Computed values

DD-PBE0 run on O_i in low-density a-InGaZnO4 (ρ = 5.53 g/cm³), at a site where it rests at charge 0 as a peroxide ion, with O bonded to Ga at 1.87 Å, Zn at 1.95 Å, and O bonded to Zn at 1.96 Å, Zn at 2.19 Å (remark: a learned potential made the glass; not checked against measurements, and a related check on crystals missed; a single hole may be bound too weakly; one site in one model) finished: trap depth Ec − Et (−1/−2) = 2.15 eV, trap level Et − Ev (−1/−2) = 1.58 eV
rev-vdW-DF2 run on clean (111) surface of iridium, band of the bend of OH bonded to two Ir (2 modes per cell) at the reacting site after the step H2O → OH* + H* (H2O dissociates at a bond to H), 1.0 nm² cell (remark: such values missed their lab check in r2SCAN+rVV10; the product may have lower forms) finished: harmonic vibrational frequency (intensity-weighted average) = 741 cm-1